[r2SCAN] La3Pd2In3 (C2/m): real part of the dielectric function at 633 nm = -5.7, Im(ε) at 633 nm = 20
[r2SCAN] HfMnGa5 (P4/mmm): hafnium 5d occupation number per atom = 3.3, occupied Hf 5d band center relative to the Fermi level = -3.01 eV, manganese 3d occupation number per atom = 5.9, occupied Mn 3d band center relative to the Fermi level = -2.16 eV, gallium 4s occupation number per atom = 1.1, occupied Ga 4s band center relative to the Fermi level = -6.80 eV